DFT results

h-BN-like GaN with 16.7% Y substitution on the cation sublattice, layers constrained to be planar, wz (0001) in-plane lattice, ε<sub>∥</sub> = -3%, 1 SQS, Ga<sub>40</sub>Y<sub>8</sub>N<sub>48</sub> by r2SCAN+rVV10 → ECN of Ga 3.3, mean bond distance of Ga to its bonded neighbours 1.864 Å, ECN of Y 4.0, mean bond distance of Y to its bonded neighbours 2.223 Å, ECN of N 2.9, mean bond distance of N to its bonded neighbours 1.880 Å
pristine Mo(110), reaction MoCp2H2 → C10H11Mo* + H* (by C-H scission; MoCp2H2 = bis(cyclopentadienyl)dihydridomolybdenum) at a full inhibitor layer of butanethiol (bound by BuSH → C4H9S* + ½ H2; 5.9 per nm²), less one molecule per cell,, A = 1.54 nm² per cell by r2SCAN+rVV10 (remark: the inhibitors move aside, over an unknown barrier) → C–H distance of the forming or breaking bond in the activated complex 1.39 Å, H–Mo distance of the forming or breaking bond in the activated complex 2.26 Å, C–Mo distance of the forming or breaking bond in the activated complex 3.67 Å
gaseous RhOCp by ωB97X-D3(BJ) → total dipole moment 5.17 D
Cl-doped amorphous Ga-Zn-O (one Cl_O, Ga:Zn = 1:5), relative to half a molecule each of Cl<sub>2</sub> and O<sub>2</sub>, electron chemical potential at the CBM, O site with original nearest neighbours Ga at 1.80, 1.82 Å and Zn at 1.96 Å by r2SCAN (remark: a learned potential made the glass; not checked against measurements; one site in one model; the ion has left its site, so it's more like an interstitial near a neutral vacancy; includes a lasting rearrangement of the glass) → formation energy in charge state -1 2.76 eV
ring-C6 adsorbed on Al-terminated RuAl(100), ring-C6: a ring of bare carbon atoms by optB88-vdW//rev-vdW-DF2 (remark: the same calculation in rev-vdW-DF2 missed its lab check) → formation energy ΔE<sub>f</sub> with respect to gaseous CH<sub>4</sub> and H<sub>2</sub> 13.00 eV
Dy-doped, O-deficient tetragonal Hf<sub>0.5</sub>Zr<sub>0.5</sub>O<sub>2</sub> (P42/nmc) with Dy on 6.25% of cation sites and compensating vacancies on 1.56% of O sites, relaxed lattice parameters and positions (zero stress), one Hf<sub>15</sub>Zr<sub>15</sub>Dy<sub>2</sub>O<sub>63</sub> SQS, no configurational averaging by HSE06 (remark: the same calculation in r2SCAN+rVV10 missed its lab check) → ⟨ε^S⟩, static relative permittivity 51.2, lowest principal clamped static permittivity ε^S 20.9, middle eigenvalue of the static dielectric tensor at fixed strain 60.2, highest principal static relative permittivity at constant strain 72.6
CH2F2 adsorbed on Ru(0001), with a quarter layer of O in hcp hollows (2×2), coverage 0.99 per nm², intact by rev-vdW-DF2 (remark: not checked against measurements) → energy of adsorption, negative when adsorption is favorable -0.35 eV
gaseous Si(OSiH3)⁻, triplet, anion of: (siloxo)silicon by ωB97X-D3(BJ) → Hirshfeld charge on the central silicon -0.53 e, Hirshfeld charge on the siloxo ligand -0.47 e, Hirshfeld spin population on the central Si atom 1.75, Hirshfeld spin population on the siloxo ligand 0.25
SiH<sub>2</sub>N(C(CH<sub>3</sub>)(NCH<sub>3</sub>))(CH<sub>3</sub>)* → SiHN(C(CH<sub>3</sub>)(NCH<sub>3</sub>))(CH<sub>3</sub>)* + H* on the Si-terminated NiSi<sub>2</sub>(111) surface by r2SCAN+rVV10//rev-vdW-DF2 (remark: not checked against measurements) → reaction energy with each species adsorbed separately -0.15 eV
OH adsorbed on Si(111) with monolayer CH<sub>3</sub> termination of the top Si atoms, intact molecule, surface coverage 0.87 nm^-2 by ωB97M-V//r2SCAN+rVV10 (remark: not checked against measurements; a bond of the surface opens) → energy of adsorption, negative when adsorption is favorable -1.43 eV
ordered Si<sub>0.5</sub>Ge<sub>0.5</sub> (F-43m), germanium recoil atom, E<sub>PKA</sub> = 22.6 eV, one run, T = 0 K, 144 atoms, CN = 4 (Si), initial velocity along [-0.2 -1 -0.57], 29° off the PKA→bonded neighbor vector, impact parameter b = 1.2 Å to Si 2.1 Å ahead by HSE06 on r2SCAN geometries (remark: not checked against measurements) → maximum potential energy along the trajectory relative to the perfect crystal 20.51 eV
amorphous Al2O3 between TiN(001) electrodes with 5.2 more O per nm², N atom (bonded to 1 N at 1.35 Å and 3 Ti at 1.94 to 2.20 Å; bonded to the added N; in the electrode's outer plane) at interstitial N (1.0 Å outside the electrode's outer plane) in a stack by r2SCAN ΔSCF (remark: atoms' shifts narrowly missed their lab check; one small model of the interface; the stack has a lower, rebuilt form; includes a wider rearrangement of the stack; atoms move off their sites) → ΔE<sub>B</sub>(N 1s) relative to the same atom in the defect-free system 1.39 eV
alpha-cristobalite SiO<sub>2</sub> (101) surface carrying 4.9 × 10¹⁴ single silanols/cm², band of the bend of OH bonded to Si (mixed with the Si-O stretch of OH bonded to Si; the lower in wavenumber of 2 such; one mode per cell) at the reacting site before the step O-H* + HfBr4 → O-HfBr3* + HBr, in-plane cell area of 1.6 nm² by r2SCAN+rVV10 (remark: such values missed their lab check in r2SCAN+rVV10) → harmonic vibrational wavenumber ν̃ 903 cm⁻¹, ω<sub>harm</sub> (D in place of H) 660 cm⁻¹
β-silicon nitride, C<sub>N</sub>-C<sub>Si</sub>, charge +2, spin 1/2, on the N site with 3 Si at a mean 1.73 Å, about Cs symmetry, nucleus: Si with 4 N at 1.71 to 1.74 Å, 2.78 Å from the atom with the most spin, mean of 2 alike by r2SCAN on HSE06 geometries → Voronoi atomic spin population ρ 0.022 electrons
YAl (Pm-3m), crystal structure from r2SCAN by r2SCAN → average Fermi velocity 6.65 ×10⁵ m/s
a-HfO<sub>2</sub> on monolayer WS<sub>2</sub>, O atom (bonded to 2 Hf at 1.97 to 1.98 Å with an angle of 133°; 2.2 Å into the amorphous HfO2 from the interface) in a stack by r2SCAN ΔSCF on HSE06+D3(BJ) geometries (remark: atoms' shifts narrowly missed their lab check; one small model of the interface) → O 1s XPS peak shift towards higher binding energy from the average position inside the amorphous HfO<sub>2</sub> -0.86 eV
gaseous Mo(CO)2(PF3), name: dicarbonyl(trifluorophosphine)molybdenum by ωB97X-D3(BJ) → q<sub>Hirshfeld</sub>(Mo) 0.43 e, Hirshfeld charge q(CO) of each carbonyl ligand -0.18 e, Hirshfeld partial charge on PF₃ -0.08 e
pristine Cu(111), reaction HfCpCl3 → HfCl3* + C5H5* (HfCpCl3 = trichloro(cyclopentadienyl)hafnium) at a full inhibitor layer of aniline (bound by aniline → C6H6N* + ½ H2; 5.4 per nm²), 1.48 nm² slab cell, gas phase at 10 Pa by transition-state theory on optB88-vdW//r2SCAN+rVV10 (remark: not checked against measurements; a surface atom is drawn up, over an unknown barrier; from a constrained structure, not a true saddle; with estimated vibrations) → common logarithm of the forward reaction rate coefficient (per second, from the adsorbed state) at 250 °C -17.7
adsorbed CF<sub>4</sub> on fluorinated monoclinic-phase HfO<sub>2</sub>(001) with a bridging F density of 7.6 nm⁻², intact molecule, surface coverage 0.95 nm^-2 by r2SCAN+rVV10 (remark: one of several forms of this termination; the surface is metastable, as it has a lower form) → deformation energy of the substrate 0.03 eV, adsorbate deformation energy 0.03 eV, interaction energy (E<sub>int</sub>) of the distorted fragments, adsorbate and surface -0.48 eV, nonlocal dispersion contribution to the adsorption energy -0.23 eV, adsorption-induced change in zero-point energy 0.02 eV, highest harmonic wavenumber of the adsorbate 1281 cm⁻¹
an O vacancy in amorphous In-Zn oxide (In:Zn = 1:3), 153-atom sample no. 1 by r2SCAN (remark: a learned potential made the glass; not checked against measurements) → migration energy for long-range transport measured from the global-minimum site, charge state +2 0.90 eV
the reaction CHCHC* → CHC* + CH* on Si-terminated TaSi2(10-12) by harmonic transition-state theory on RPBE//rev-vdW-DF2 (remark: a much lower path may exist) → log10 of the reverse rate constant in s⁻¹ at 300 °C, per site at unit coverages 0.0
rock-salt LaTe (Fm-3m), r2SCAN structure by LAK + Boltzmann transport with a constant mean free path (remark: the same calculation in r2SCAN missed its lab check; without dispersion, so weakly bound layers or chains may lie too far apart) → ordinary low-field Hall coefficient R<sub>H</sub> at 295 K (negative for electrons) -3.36 ×10⁻¹⁰ m³/C
a shorted capacitor of wurtzite AlN (0001) between RuAl(110) electrodes, 8 cation planes thick, CsCl-type RuAl strained to fit the film, abrupt single-domain model by r2SCAN+rVV10 (remark: not checked against measurements; the electrode is strained by up to 6.2%; an electrode reconstructed) → out-of-plane internal field E<sub>int</sub> in the film (positive if parallel to the polarization) 2.0 MV/cm
bare NiO(100), reaction Ni* + Al(CH3)3(g) → [1 Al in Ni's place, with 1 CH3 adsorbed]* + Ni(CH3)2(g) at a top Ni atom (originally bonded to 5 O), 1.38 nm² cell by ωB97M-V//r2SCAN+rVV10 (remark: not checked against measurements; another spin state is close in energy) → calculated reaction energy of the conversion reaction -0.21 eV